compound, symmetry, case, theory, remark, result, experimental value
CdSe, P63mc, on the lattice of CdS, HSE06@PBE, -, calculated minimum direct band gap 1.778 eV, "unstrained CdSe (α, P63mc): band gap 1.74 eV (298 K)"
InGaPSb, Pmm2, +2% biaxial strain in the (001) plane, PBE+D3(BJ), -, strain-induced change in total energy 5.059 meV/atom; average in-plane stress (tensile positive) 1.567 GPa, -
BiSbSeTe₂, -, two-dimensional structure, HSE06, -, calculated minimum direct band gap 1.435 eV, -
CsCl-type rubidium chloride, -, +1.2% uniaxial strain along [110], PBEsol, -, static dielectric constant ε0 8, "unstrained RbCl (Fm-3m): static permittivity 4.9 (single crystal, 293 K, at 1 kHz)"
Mg₆VO₈, I4/mmm, -, r2SCAN, -, total magnetic moment per atom 0.1 μ_B/atom, -
ZrMoSi₄, P2, -0.8% uniaxial strain along [001], PBE, -, a 4.823 Å; lattice parameter b 6.657 Å; lattice parameter c 8.386 Å; density 5.542 g/cm³; average nearest-neighbor distance 2.578 Å; min. Zr–1NN distance 2.644 Å, -
zirconia (ZrO₂), Pca2₁, -2% biaxial strain in the (001) plane, r2SCAN+rVV10, doubtful, hole conductivity effective mass (directional harmonic mean) 2.401 m_0, -
W6C5, C2/m, -, PET-OMat-S (machine-learned potential), -, frequency of the lowest Γ-point optical mode (negative values denote imaginary frequencies) 96.20 cm^-1, -
Y2Sc3N5, I4/mmm, -, PBE, -, heat of formation -2.0 eV/atom, -
Ti₁₀CoHg₆, P3̄1m, -, PBE, -, a 8.286 Å; lattice parameter c 5.221 Å, -
WTi₃Si₄, Pm, -, MACE-MPA-0 (machine-learned potential), -, K0 163 GPa, -
Ta₂W₃Nb, Cmm2, -, PBEsol, -, density 16.83 g/cm³; average nearest-neighbor distance 2.739 Å; a 3.191 Å; lattice parameter b 4.559 Å; lattice parameter c 13.65 Å; avg. NN distance at the Nb site (8 neighbors) 2.801 Å, -